{"compound": "Sr2HfMnO6", "space_group": "P4/mmm", "method": "PBEsol", "remark": "not the ground state", "largest local magnetic moment (spin contribution) [Bohr magnetons]": 2.802}